Relaxed structures from a DFT study of the reaction Ni(EtCp)2* → Ni(EtCp)* + (EtCp)* on Al/Ni-terminated NiAl(110) precovered with 2.4 (EtCp) per nm²

They can include metastable forms and reference structures, such as a clean host or a free molecule. Learned potentials proposed many of the starting structures, and made any amorphous part.

A slab (Al56C28H36Ni56), relaxed in rev-vdW-DF2 with the first 56 atoms held:
176
Lattice="14.112 0 0 -4.704 11.6418 0 0 0 27.5" pbc="T T F"
Ni 0 0 6
Ni 7.056 0 6
Al 4.704 0.832 6
Al 11.76 0.832 6
Ni 2.352 1.663 6
Ni 9.408 1.663 6
Al 0 2.495 6
Al 7.056 2.495 6
Ni 4.704 3.326 6
Ni 11.76 3.326 6
Al 2.352 4.158 6
Al 9.408 4.158 6
Ni 0 4.989 6
Ni 7.056 4.989 6
Al -2.352 5.821 6
Al 4.704 5.821 6
Ni 2.352 6.652 6
Ni 9.408 6.652 6
Al 0 7.484 6
Al 7.056 7.484 6
Ni -2.352 8.316 6
Ni 4.704 8.316 6
Al 2.352 9.147 6
Al 9.408 9.147 6
Ni 0 9.979 6
Ni 7.056 9.979 6
Al -2.352 10.81 6
Al 4.704 10.81 6
Ni 3.528 0 8.037
Ni 10.584 0 8.037
Al 1.176 0.832 8.037
Al 8.232 0.832 8.037
Ni 5.88 1.663 8.037
Ni 12.936 1.663 8.037
Al 3.528 2.495 8.037
Al 10.584 2.495 8.037
Ni 1.176 3.326 8.037
Ni 8.232 3.326 8.037
Al -1.176 4.158 8.037
Al 5.88 4.158 8.037
Ni 3.528 4.989 8.037
Ni 10.584 4.989 8.037
Al 1.176 5.821 8.037
Al 8.232 5.821 8.037
Ni -1.176 6.652 8.037
Ni 5.88 6.652 8.037
Al 3.528 7.484 8.037
Al 10.584 7.484 8.037
Ni 1.176 8.316 8.037
Ni 8.232 8.316 8.037
Al -1.176 9.147 8.037
Al 5.88 9.147 8.037
Ni -3.528 9.979 8.037
Ni 3.528 9.979 8.037
Al 1.176 10.81 8.037
Al 8.232 10.81 8.037
Ni 14.105 -0.001 10.004
Al 11.77 0.821 10.038
Ni 7.081 4.989 9.986
Al 7.07 7.48 10.017
Ni 4.74 8.302 10.012
Al 2.399 9.137 10.022
Al 9.394 9.135 10.028
Ni 7.06 9.975 10.035
Al 4.72 10.786 10.039
Ni 2.355 11.63 10.044
Al 4.667 0.781 10.061
Ni 9.415 1.631 10.051
Ni 2.328 1.673 10.086
Al 0.008 2.498 10.089
Al 7.102 2.49 10.068
Ni 4.716 3.321 10.065
Ni 11.739 3.334 10.057
Al 9.382 4.105 10.136
Al 4.716 5.817 10.052
Al 11.761 5.797 10.127
Ni 2.363 6.605 10.083
Ni 9.428 6.596 10.093
Al -0.003 7.458 10.062
Ni -2.374 8.265 10.07
Ni 0.072 9.979 10.076
Al -2.316 10.812 10.063
Al 2.363 4.146 10.154
Ni 0.036 4.996 10.169
Ni 5.857 1.594 11.875
Ni 1.26 8.338 11.898
Ni 8.176 8.32 11.941
Ni -3.557 9.982 11.903
Ni 12.898 1.606 11.989
Al 5.997 4.156 12.031
Ni 5.957 6.671 11.96
Al -1.148 9.124 11.996
Ni 3.569 9.955 11.971
Ni 5.911 11.591 11.957
Al 8.286 0.738 12.114
Al 1.122 0.76 12.104
Al 3.565 2.421 12.087
Al 10.605 2.413 12.127
Al -1.185 4.095 12.096
Ni 10.487 4.915 12.135
Ni 3.757 4.959 12.112
Al 8.204 5.814 12.098
Ni -1.131 6.644 12.13
Al 3.602 7.508 12.092
Al 10.508 7.559 12.145
Ni 1.16 3.24 12.199
Al 1.232 5.901 12.239
Al 5.883 9.135 12.221
Al 8.236 10.786 12.198
Ni -1.159 11.566 12.173
Ni 8.181 3.158 12.277
Al 1.244 10.796 12.33
C 2.322 3.123 14.022
C 3.584 3.903 13.958
C -1.519 5.634 13.991
C 11.328 4.879 14.052
C 3.229 5.296 14.059
C 10.273 5.843 14.141
C -1.84 7.038 14.084
H 7.961 0.932 14.204
C 8.226 2.006 14.206
H 6.114 2.659 14.162
C 1.248 4.05 14.189
C 10.818 7.198 14.218
H -1.378 9.618 14.214
C -0.743 10.511 14.212
C 7.146 2.985 14.327
C 1.77 5.438 14.262
H 4.495 3.517 14.413
H 2.292 2.127 14.454
H 11.261 3.889 14.504
H -0.632 5.251 14.476
H 9.279 5.597 14.514
H 3.914 6.024 14.501
H -1.146 7.739 14.548
H 1.253 9.486 14.51
C 0.686 10.418 14.54
H 0.326 3.721 14.668
H 6.636 5.83 14.837
H -3.641 9.257 14.78
C 3.47 0.028 14.892
H 2.41 0.272 14.964
C 9.246 2.413 15.138
H 9.112 8.186 15.052
C 10.211 8.243 15.134
H 1.969 7.332 15.226
H 10.164 1.859 15.334
C 7.529 3.946 15.308
C 1.414 6.393 15.399
H 0.353 6.673 15.404
C 0.978 11.503 15.396
C 4.521 0.629 15.616
C 6.71 5.136 15.705
H 6.661 0.073 15.83
C 8.811 3.574 15.782
H 5.668 4.814 15.892
H 3.557 2.412 16.341
H 5.322 2.405 16.515
H 9.382 4.122 16.532
C 4.419 1.772 16.587
C 10.657 8.071 16.593
H 8.232 6.311 16.741
H -2.371 8.232 16.699
H 2.853 5.561 16.825
C 1.784 5.819 16.775
C 7.226 5.904 16.92
H 1.21 4.904 16.99
H 10.432 7.059 16.965
H 6.565 6.752 17.152
H 10.146 8.795 17.246
H 1.572 6.545 17.573
H 7.279 5.259 17.81
C 4.275 1.28 18.036
H 3.371 0.663 18.149
H 5.138 0.665 18.327
H 4.204 2.127 18.735
